DFT results

Within PBE, Si$_2$GeSn (#6) (+4.5% biaxial strain in the (010) plane, other dimensions held) is found to have a mean distance to the closest neighbouring atom of 2.523 Å, a shortest Si–neighbor distance in the first coordination shell of 2.448 Å and a first-shell Si bond distance (max.) of 2.773 Å.

LaAsTe (#62) (+3.6% biaxial strain in the (001) plane, other dimensions held) was studied in r2SCAN, where its mean distance to the closest neighbouring atom equals 3.060 Å, its shortest La–neighbor distance in the first coordination shell equals 3.175 Å and its first-shell La bond distance (max.) equals 3.412 Å.

Within r2SCAN, Al$_2$NP (#156) (+6.75% shear strain between [0001] and [1-100]) is found to have a mean distance to the closest neighbouring atom of 2.017 Å, a shortest P–neighbor distance in the first coordination shell of 2.233 Å and a first-shell P bond distance (max.) of 2.360 Å.

calcite-type nickel carbonate (+1% biaxial strain in the (0001) plane, other dimensions held) was studied in r2SCAN, where its mean distance to the closest neighbouring atom equals 1.450 Å, its shortest C–neighbor distance in the first coordination shell equals 1.292 Å and its first-shell C bond distance (max.) equals 1.292 Å.

Within PBE, K2Au2GeSe4 (Fddd) (on the lattice of K2Ag2GeSe4) is found to have a mean distance to the closest neighbouring atom of 2.643 Å and an average distance from the Au site to its 2 nearest neighbors of 2.478 Å.

Within PBEsol, NaLiBi$_2$O$_6$ (sodium lithium bismuth oxide) (#146) (on the lattice of NaLiNb2O6) is found to have a mean distance to the closest neighbouring atom of 2.049 Å.

Within PBE, GaAlP$_2$ (gallium aluminum phosphide) (#160) (on the lattice of GaAlAs2) is found to have a mean distance to the closest neighbouring atom of 2.483 Å and an average distance from the P site to its 4 nearest neighbors of 2.487 Å.

Within PBEsol, La$_2$CoZrO$_6$ (lanthanum cobalt zirconium oxide) (#123) (on the lattice of La2CoTiO6) is found to have a mean distance to the closest neighbouring atom of 2.018 Å and an average distance from the Zr site to its 6 nearest neighbors of 1.954 Å.